Calculated properties

Sc5O2 in C2/c, monoclinic was studied in r²SCAN+rVV10, where its mean atomic volume equals 16.6 Å^3/atom.
Within r²SCAN, Y2Zr3Ge4 in Pnma, orthorhombic is found to have a mean atomic volume of 21.1 Å^3/atom.